1. Y2Pt9Ag in P4/mmm, no. 123, neutral point defect Y_Pt (site 4 of 4), 24 atoms per supercell: r2SCAN meta-GGA electronic DOS in a window of about ±0.4 eV centered on the Fermi energy 0.568 states/eV per atom
2. Ti8Fe3CoIn4 in P1, no. 1: r2SCAN meta-GGA electronic DOS in a window of about ±0.4 eV centered on the Fermi energy 0.777 states/eV per atom, Ti2CoIn–Ti2FeIn mixing energy (C2/m endmembers as reference) 3.770 meV/atom